DFT results

rev-vdW-DF2 run on Al(CH2CHCH2)Cl2 on the Al/Co-terminated (110) surface of CoAl (remark: some starts fell apart, so it may be short-lived) finished: minimum bond length from adsorbed-species aluminum to surface cobalt = 2.34 Å, shortest Al-Al bond length at the adsorbate/surface interface = 2.81 Å, minimum bond length from adsorbed-species carbon to surface cobalt = 2.06 Å, d_max(C-C) within the adsorbate = 1.48 Å, internal Al-C bond length of the adsorbate = 2.49 Å, longest Al–Cl bond in the adsorbed species = 2.19 Å
r2SCAN run on TaC [Fm-3m, No. 225], Co on the Ta site (CoTa), rich conditions defined by equilibrium with the elemental solids or by vacancy formation energies falling to zero, other intermetallic or compound phases disregarded (remark: not checked against measurements) finished: heat of solution of bulk cobalt at the Ta-rich limit = 2.23 eV, heat of solution of bulk cobalt at the C-rich limit = 1.60 eV
HSE06 on r²SCAN geometries run on amorphous-phase InGaZnO4, O atom (bonded to 2 In and 1 Ga; 4.00 Å from the defect) at an O vacancy (charge +2; the missing O was bonded to 2 In and 1 Zn; nearest metals In at 2.2 Å, Ga at 2.4 Å, Zn at 2.7 Å, Ga at 3.0 Å and In at 3.0 Å) (remark: such values missed their lab check; a learned potential made the glass) finished: ¹⁷O quadrupole coupling constant (C_Q) = 5.48 MHz
r2SCAN run on anatase TiO2 [I41/amd, No. 141], Mo in an interstitial position (Mo(i)) (remark: the spin is unsure; a lower state may be missing) finished: unpaired electron count at charge +6 = 0.0, unpaired electron count at charge +5 = 1, unpaired electron count at charge +3 = 1, Mo local moment for q = +5 (PAW sphere) = 0.74 Bohr magnetons, Mo local moment for q = +3 (PAW sphere) = 0.74 Bohr magnetons
PBEsol on r²SCAN+rVV10 geometries run on substrate-free Hf0.5Zr0.5O2 film with a thickness of 3 cation layers, cut parallel to the (100) plane of the polar Pca21 crystal, adsorbate-free, polar axis c, Hf and Zr ordered in alternate layers, +/− faces defined by the as-cleaved polarization (remark: not checked against measurements; the film left that phase as it relaxed, and what it became depends on the search) finished: surface excess energy per unit area relative to the parent crystal, averaged over both sides = 1.435 J/m², energy measured from that of the bulk P21/c monoclinic structure = 816.4 meV per cation, ΔE_vac (P+ surface minus P− surface) = 0.00 eV
HSE06 run on F_O in amorphous In-Ga-Zn-O (In:Ga:Zn = 2:2:1) (remark: a learned potential made the glass; not checked against measurements; some sites trap no further electrons; some of its traps are shallow in r2SCAN, and may ionise in a larger cell) finished: standard deviation over sites of the Fermi level at which charge states +1 and -1 have equal formation energy = 0.25 eV
r²SCAN+rVV10 run on single Pt atom on Se-deficient freestanding monolayer GaSe, one Se atom removed from the top surface, at the first-order saddle point of the penetration path (remark: the path crosses beside the opening) finished: height above the mid-plane of the sheet = -1.40 Å, atoms-in-molecules (AIM) charge on Pt = -0.50 e, μ_Pt (Hirshfeld) = 0.00 Bohr magnetons, total magnetic moment = 0 Bohr magnetons, r_min(Pt–Ga) = 2.39 Å, r_min(Pt–Se) = 2.52 Å
r²SCAN+rVV10 run on tetragonal (P42/nmc) ZrO2 with Se on 6.25% of the anion sites, stress-free, Zr32O60Se4 cell (remark: this method missed its lab check; the tetragonal cell is distorted, and is tetragonal only on average; the cell is held, and may deform if free; linear only in small fields) finished: direction-averaged clamped-strain static permittivity = 36.3, lowest principal clamped static permittivity ε^S = 21.4, second-largest principal static permittivity at constant strain = 38.0, maximum principal value of the clamped static dielectric tensor (constant strain) = 49.4